Simulation summary

Q: What does WC give for AuK₂H (R3̄m, #166)?
A: The shear modulus (Hill average) is 5.17 GPa, the Young's modulus (Hill average) is 13.78 GPa, the elastic constant C11 is 16.71 GPa, the elastic constant C12 is 9.99 GPa and the elastic constant C13 is 11.41 GPa.

Q: What does PET-OMat-S (machine-learned potential) give for GaPt₂Sc (P6₃/mmc, #194)?
A: The elastic constant C44 is 39.96 GPa, the Poisson's ratio (Hill average) is 0.353, the longitudinal speed of sound in a polycrystal is 4.164 km/s, the transverse speed of sound in a polycrystal is 1.984 km/s and the elastic Debye temperature is 255.9 K.